DFT results

* olivine LiInGeO₄: r²SCAN with spin–orbit coupling valence-band spin splitting 0.00 meV, linear spin-splitting coefficient for holes 0.00 eV Å, energy separation of the spin-split conduction bands 0.00 meV, CB spin-splitting coefficient α 0.00 eV Å
* CaHg₂TeO₆ (space group R-3, No. 148): r²SCAN with spin–orbit coupling valence-band spin splitting 0.00 meV, linear spin-splitting coefficient for holes 0.00 eV Å, energy separation of the spin-split conduction bands 0.00 meV, CB spin-splitting coefficient α 0.00 eV Å